DFT results

Compound, Symmetry, Functional, Remark, Calculated energy band gap [eV]
InCrO2, C2/m, PBEsol+DMFT, "doubtful: the k-points may have missed a band edge, or a crossing of bands", 0.3
Mg6S4SeTe, Cm, GGA-PBEsol, -, 1.7